First-principles data

Zr<sub>2</sub>WTi<sub>2</sub>C<sub>5</sub> (space group R-3m), at a pressure of 8 GPa by HSE06 => electronic DOS in a window of about ±0.4 eV centered on the Fermi energy 0.169 states/eV per atom
ordered Hf<sub>3</sub>Ge<sub>0.5</sub>Si<sub>0.5</sub> (space group Pm-3) by GGA-PBEsol => B<sub>0</sub> 125 GPa
InAl<sub>4</sub>BP<sub>6</sub> (space group Cm) by rMS-RPBEl => enthalpy of formation -0.39 eV/atom
Tl<sub>6</sub>OSe<sub>2</sub> (space group P-3m1) by r2SCAN0 => theoretical minimum direct band gap 1.932 eV